Simulation summary

* HfSnO$_{4}$ (space group I4$_{1}$/a, tetragonal): PBE volume per atom 11.6 Å³/atom
* ordered Cd$_{0.75}$Zn$_{0.25}$O (space group Cm, monoclinic): MACE-MPA-0 (machine-learned potential) volume per atom 15.7 Å³/atom